DFT results

r2SCAN+rVV10 run on InP(100) (F4̄3m) covered by Li₃PO₄(101) (Pnma) finished: work of separation (WoS) = 0.780 J m-2, closest atomic contact across the interface = 2.18 Å, interfacial dipole = -0.839 eV
r2SCAN+rVV10 run on Ir(111) (Fm3̄m) covered by In(001) (I4/mmm) finished: work of separation (WoS) = 3.03 J m-2, closest atomic contact across the interface = 2.68 Å, ΔΦ (In relative to Ir) = -1.59 eV
r2SCAN+rVV10 run on BN(110) (F4̄3m) covered by HfO₂(100) (P4₂/nmc) finished: work of separation (WoS) = 2.60 J m-2, closest atomic contact across the interface = 1.53 Å, interfacial dipole = -2.55 eV
r2SCAN+rVV10 run on TiGe₂(111) (Fddd) covered by Ni₂Si(001) (Pnma), coincidence cell 2 finished: work of separation (WoS) = 2.74 J m-2, closest atomic contact across the interface = 2.29 Å, ΔΦ (Ni₂Si relative to TiGe₂) = 0.163 eV
r2SCAN+rVV10 run on Rb₂HgO₂(001) (I4/mmm) covered by SrS(100) (Fm3̄m) finished: work of separation (WoS) = 0.542 J m-2, closest atomic contact across the interface = 2.88 Å, interfacial dipole = 2.86 eV
r2SCAN+rVV10 run on Cu(100) (Fm3̄m) covered by ScSb(100) (Fm3̄m) finished: work of separation (WoS) = 1.85 J m-2, closest atomic contact across the interface = 2.53 Å, ΔΦ (ScSb relative to Cu) = -0.313 eV
r2SCAN+rVV10 run on KCuO₂(110) (Cmcm) covered by Co₂Al₉(101) (P2₁/c) (remark: this method failed a lab check: work of separation) finished: work of separation (WoS) = 3.22 J m-2
r2SCAN+rVV10 run on Co(111) (Fm3̄m) covered by Na(110) (Im3̄m) finished: work of separation (WoS) = 1.57 J m-2, closest atomic contact across the interface = 2.81 Å, ΔΦ (Na relative to Co) = -2.15 eV
r2SCAN+rVV10 run on P63/mmc Zr2N2S(0001) on R-3m Sb2Te3(0001) finished: work of separation (WoS) = 0.360 J m-2, closest atomic contact across the interface = 3.10 Å, interfacial dipole = 0.214 eV
r2SCAN+rVV10 run on IrF₃(011̄2) (R3̄c) covered by GaF₃(011̄2) (R3̄c) finished: work of separation (WoS) = 2.20 J m-2, closest atomic contact across the interface = 1.89 Å, interfacial dipole = 0.505 eV
r2SCAN+rVV10 run on SrF₂(111)/TiAl(101) interface (remark: this method failed a lab check: a work of adhesion's change between two substrates) finished: interfacial cleavage energy = 0.680 J m-2, work of adhesion (limited to the metal's work of cohesion) = 0.684 J m-2, equilibrium contact angle = 132 °
r2SCAN+rVV10 run on Fm-3m Ba2MgWO6(100) on P4mm BaTiO3(100) finished: work of separation (WoS) = 2.92 J m-2, closest atomic contact across the interface = 1.84 Å, interfacial dipole = -2.86 eV